Computed values

CdNaF₃ (space group R3c) by HSE06 hybrid DFT -> lowest photon energy hν with α ≥ 10 μm⁻¹ 6.951 eV, reflectance (589 nm) 2.501 %, index of refraction n for 589 nm light 1.376, k at 589 nm 0.000, index of refraction n for 193 nm light 1.575, k at 193 nm 0.029